Calculated properties

BEEF-vdW predicts that α-disodium carbonate ((0001) in-plane biaxial strain of -1.5%) has a strain energy per atom of 2.700 meV atom⁻¹ and an average in-plane stress (σxx + σyy)/2 (tensile > 0) of -2.094 GPa.
CHGNet 0.3.0 (machine-learned potential) predicts that Ti3MoRu3Co [P4mm] (+3% equibiaxial strain in (100), other strain components zero) has a strain energy per atom of 29.66 meV atom⁻¹ and an average in-plane stress (σxx + σyy)/2 (tensile > 0) of 10.25 GPa.
DFT (r2SCAN) gives SrCaAg2AsP [P-3m1] (+3% biaxial strain in the (0001) plane, other dimensions held) a strain energy per atom of 22.89 meV atom⁻¹ and an average in-plane stress (σxx + σyy)/2 (tensile > 0) of 5.031 GPa.
DFT (r2SCAN) predicts that digallium trisulfide [Cm] (uniaxial strain ε = +1.6% along [001]) has a strain energy per atom of 0.593 meV atom⁻¹ and a longitudinal stress in uniaxial tension (+) or compression (−) of 0.602 GPa.
PET-OMAD-S (machine-learned potential) gives eta-AuSn4 [Ccce] (shear strain of +6.75% between the [100] and [010] directions) a strain energy per atom of 2.576 meV atom⁻¹ and a shear stress τ of 0.489 GPa.
PET-MAD-S 1.6+D3(BJ) (machine-learned potential) predicts that InGa5P2Sb4 [P3m1] ((0001) in-plane biaxial strain of -0.75%) has a strain energy per atom of 1.118 meV atom⁻¹ and an average in-plane stress (σxx + σyy)/2 (tensile > 0) of -0.922 GPa.
PET-OMat-S (machine-learned potential) predicts that IrSiP [Pmn21] (+1.5% equibiaxial strain in (010), other strain components zero) has a strain energy per atom of 8.629 meV atom⁻¹ and an average in-plane stress (σxx + σyy)/2 (tensile > 0) of 5.726 GPa.
r2SCAN+rVV10 predicts that ScGeSbSe4 [R3m] (+1.6% equibiaxial strain in (0001), other strain components zero) has a strain energy per atom of 4.571 meV atom⁻¹ and an average in-plane stress (σxx + σyy)/2 (tensile > 0) of 1.824 GPa.